First-principles data

## Si dangling bond backed by two C and one N near the nitrided SiO2/4H-SiC(11-20) interface, 0.7 Å from interface 2, 4H-SiC side
HISS results
remark: one site in one model; shallow levels aren't counted
trap charge state in equilibrium with E$_{F}$ at E$_{v}$ of 4H-SiC: 1 e
stable charge state for E$_{F}$ at the 4H-SiC conduction band minimum: -1 e